Ca3Au4Zn2In2 in P-3m1, #164, neutral Au interstitial (Au_i), 33-atom cell by N12 => electronic density of states near the Fermi level (within about 0.4 eV) 0.441 states/eV per atom
La3Pd2NiSn3 in P31m, #157, substitutional Ga on the Sn site (Ga_Sn), 1 in 9 by N12 => electronic density of states near the Fermi level (within about 0.4 eV) 0.483 states/eV per atom
ordered W2.5Mo0.5Al in P-4m2, #115 by DFT-LDA => electronic density of states near the Fermi level (within about 0.4 eV) 0.405 states/eV per atom
nickel disilicide in Fm-3m, #225, substitutional W on the Ni site (W_Ni), 1 in 16 by HSE (remark: doubtful) => electronic density of states near the Fermi level (within about 0.4 eV) 0.219 states/eV per atom
Ni6InSn in P-6m2, #187 by OFR2 => electronic density of states near the Fermi level (within about 0.4 eV) 1.113 states/eV per atom
Mg5Si3 in I4/mcm, #140, substitutional Pb on the Si site (Pb_Si) (5-fold site), 4.17% Pb by DFT-LDA => electronic density of states near the Fermi level (within about 0.4 eV) 0.358 states/eV per atom
CoMnVS4 in Cm by optB88-vdW => electronic density of states near the Fermi level (within about 0.4 eV) 0.574 states/eV per atom, spin polarization around the Fermi energy -11.91 %, largest local magnetic moment (spin contribution) 1.176 μ_B
Zr2Co6B in Fm-3m, #225, substitutional Ni on the Co site (Ni_Co), 1 in 24 by HSE (remark: doubtful: the cells may differ in a second way, such as a distortion that only some of them made, so their differences needn't come from the stated change) => electronic density of states near the Fermi level (within about 0.4 eV) 0.254 states/eV per atom, spin polarization around the Fermi energy -6.70 %, total magnetic moment per cell 22.04 μ_B, largest local magnetic moment (spin contribution) 1.663 μ_B
ordered BaAg2Sn1.5Ge0.5 in P-4m2, #115, neutral Ge interstitial (Ge_i), 30-atom cell by GGA-PBEsol => electronic density of states near the Fermi level (within about 0.4 eV) 0.443 states/eV per atom
Pd4Au2Ag in P1 by MS-B86bl => electronic density of states near the Fermi level (within about 0.4 eV) 1.063 states/eV per atom
CaIrSn in P31m, #157 by BEEF-vdW => electronic density of states near the Fermi level (within about 0.4 eV) 0.493 states/eV per atom
SrMg2Ag9 in C2/m, #12, substitutional In on the Ag site (In_Ag) (site 1 of 3), 1 in 27 by SG4 => electronic density of states near the Fermi level (within about 0.4 eV) 0.362 states/eV per atom
Sr3Cu2Sn7 in P2/m, #10, neutral Sr vacancy (V_Sr) (next to 4 Cu and 10 Sn), 24-atom cell by MGGAC => electronic density of states near the Fermi level (within about 0.4 eV) 0.397 states/eV per atom
MgSn3 in I4/mmm, #139, substitutional Bi on the Sn site (Bi_Sn) (site 2 of 2), 1 in 24 by r²SCAN => electronic density of states near the Fermi level (within about 0.4 eV) 0.473 states/eV per atom
WC-type zirconium monotelluride, substitutional Ta on the Zr site (Ta_Zr), 1 in 18 by r²SCAN => electronic density of states near the Fermi level (within about 0.4 eV) 0.320 states/eV per atom
Bi2Pd in Fm-3m, #225 by GGA-PBEsol => electronic density of states near the Fermi level (within about 0.4 eV) 0.379 states/eV per atom